Calculations on tantalum arsenide (TaAs) [I41md, #109] with DFT-PBEsol (remark: doubtful) yield a VRH shear modulus G of 98.10 GPa and a single-crystal elastic constant C44 of 90.25 GPa. With SevenNet-0 (machine-learned potential), we obtain for C3 Ta2 Ti1 [Immm, #71] (-1% equibiaxial strain in (010)) an E(ε) − E(0) of 4.342 meV per atom and an average of the two in-plane principal stresses (tension taken as positive) of -6.545 GPa.